fluorinated α-Al2O3(0001), with 10.2 F per nm², reaction Al* + 3 F* + 2 SiCl4(g) → Al vacancy + AlFCl2(g) + 2 SiFCl3(g) at a top Al atom (originally bonded to 3 F and 3 O), in a rebuilt form of the surface, 1.37 nm² cell | r²SCAN+rVV10 (remark: this method missed its lab check on which materials etch; the starting site has a lower form; the surface has many rebuilt forms, and lower ones may exist) | overall reaction energy, normalised to the number of atoms removed: 4.08 eV
clean AlN(10-10), band of the rock of NH2 bonded to Al and N (mixed with the twist of NH2 bonded to Al and N; one mode per cell) at the reacting site after the step N2H4(g) → N2H3* + H* (at two bonded surface atoms (bare Al and bare N)), slab model with a cell area of 1.2 nm² | rev-vdW-DF2 (remark: not checked against measurements; the product may have lower forms) | IR intensity per cell from the dynamic dipole normal to the surface: 0.0 km/mol
gas-phase ZnCl⁺ production via e⁻ + ZnCl(NC4H8) → ZnCl⁺ + NC4H8 + 2e⁻, ligand: pyrrolidino | ωB97M-V//ωB97X-D3(BJ) (remark: not checked against measurements) | thermodynamic threshold (T = 0 K): 11.66 eV
aqueous cleavage of the Si-N bond of Si(NH2)2-NH in the ring Si(NH2)2NH(SiH2NH) (a cluster model of silicon nitride) by F⁻, associative pathway, 3 additional explicit waters, etchant concentration 1 mol/L | PBE0-D3(BJ)/SMD//B3LYP-D4 (remark: this method missed its lab check; the change with temperature is unreliable; ωB97M-V's Si-N barriers are far below those from measured etch rates) | log10 of the Eyring rate constant per bond (s⁻¹) at 80 °C and 1 M etchant: 2.7